DFT results

[r2SCAN] nickel monosilicide (space group Pnma), freestanding 3-nm-thick (010)-oriented thin film, 18 atomic layers, with 3.5 H atoms/nm² adsorbed in an ordered layer on the top face: adsorption height of H relative to the highest film atom = 1.34 Å, d_min(H_ads–Si) = 1.49 Å